BiOCl/PtSSe vdW heterojunction; r2SCAN+rVV10; Eb 12.5 meV/Å²; interlayer distance 3.38 Å; interfacial dipole step ΔV -0.0700 eV
WSSe/GeSe vdW heterojunction; r2SCAN+rVV10; Eb 19.6 meV/Å²; interlayer distance 3.40 Å; interfacial dipole step ΔV -0.0662 eV
MoTeS on WSSe; r2SCAN+rVV10; Eb 18.0 meV/Å²; interlayer distance 3.44 Å; interfacial dipole step ΔV 0.124 eV
Mo0.5W0.5S2/InSe vdW heterojunction; r2SCAN+rVV10; Eb 14.5 meV/Å²; interlayer distance 3.45 Å; interfacial dipole step ΔV -0.0147 eV
SnS/Cu2WS4 vdW heterojunction; r2SCAN+rVV10; Eb 15.2 meV/Å²; interlayer distance 3.21 Å; interfacial dipole step ΔV -0.111 eV
MgI2 on WSe2; r2SCAN+rVV10; Eb 12.4 meV/Å²; interlayer distance 3.73 Å; interfacial dipole step ΔV -0.0819 eV
BiTeCl/GaS vdW heterojunction; r2SCAN+rVV10; Eb 10.4 meV/Å²; interlayer distance 3.35 Å; interfacial dipole step ΔV 0.00953 eV
HfNBr/SnSb2Te4 vdW heterojunction; r2SCAN+rVV10; Eb 13.8 meV/Å²; interlayer distance 3.59 Å; interfacial dipole step ΔV -0.0669 eV
HgI2/WSe2 vdW heterojunction; r2SCAN+rVV10; Eb 11.4 meV/Å²; interlayer distance 3.61 Å; interfacial dipole step ΔV 0.0385 eV
PtS2/HfS2 vdW heterojunction; r2SCAN+rVV10; Eb 14.4 meV/Å²; interlayer distance 3.30 Å; interfacial dipole step ΔV -0.0142 eV
Mo0.75W0.25Se2/ZrSSe vdW heterojunction; r2SCAN+rVV10; Eb 15.7 meV/Å²; interlayer distance 3.47 Å; interfacial dipole step ΔV -0.0952 eV
Sb2Te2Se/PbI2 vdW heterojunction; r2SCAN+rVV10; Eb 10.7 meV/Å²; interlayer distance 3.75 Å; interfacial dipole step ΔV 0.0448 eV
SnSb2Te4/PtSeTe vdW heterojunction; r2SCAN+rVV10; Eb 15.0 meV/Å²; interlayer distance 3.64 Å; interfacial dipole step ΔV 0.0569 eV
CdBr2 on In2Se3-tet; r2SCAN+rVV10; Eb 10.2 meV/Å²; interlayer distance 3.55 Å; interfacial dipole step ΔV -0.0264 eV
PbO/WS2 vdW heterojunction; r2SCAN+rVV10; Eb 13.8 meV/Å²; interlayer distance 3.58 Å; interfacial dipole step ΔV -0.196 eV
Sb2Te3/GaS vdW heterojunction; r2SCAN+rVV10; Eb 13.4 meV/Å²; interlayer distance 3.58 Å; interfacial dipole step ΔV 0.00761 eV